Computed values

Calculations on the band of the Ge-Cl stretch of Cl bonded to Ge (one mode per cell) at the reacting site before the step SiCl2(g) + Cl* → SiCl3* (at a surface Ge atom next to Ge) on Cl-covered Si(001)-2×1 (2.4 nm² cell) with PBEsol yield an average length of the bonds undergoing the stretching vibration of 2.162 Å. Calculations on the band of the Si-O stretch of OH bonded to Si (mixed with the motion of the slab's own bonds; the lower in wavenumber of 2 such; one mode per cell) at the reacting site before the step O-Hf(C5H5)(NMe2)2* → O-HfH(C5H5)(NMe2)* + MeN=CH2 (earlier: HfCp(NMe2)3 binds at O-H and loses NMe2 as HNMe2) on OH-terminated α-cristobalite SiO2(101) with 4.9 single Si-OH groups per nm² (computational cell 1.6 nm² in area) with PBEsol yield an average length of the bonds undergoing the stretching vibration of 1.642 Å. Calculations on the band of the N-H stretch of weakly hydrogen-bonded NH bonded to two Si (one mode per cell) at the reacting site before the step N-H* + SiMe2(NMe2)2 → N-SiMe(NMe2)2* + CH4 on β-Si3N4(0001) with surface densities of 6.0 nm⁻² for NH2 and 6.0 nm⁻² for NH (computational cell 1.5 nm² in area) with rev-vdW-DF2 yield an average length of the bonds undergoing the stretching vibration of 1.032 Å. Calculations on the band of the symmetric Ru-O stretch of O bonded to three Ru (2 modes per cell) at the reacting site after the step O2 → O* + O* (O2 dissociates at its O-O bond) on Ru(0001) (clean) (computational cell 1.0 nm² in area) with rev-vdW-DF2 (remark: the product may have lower forms) yield an average length of the bonds undergoing the stretching vibration of 2.000 Å.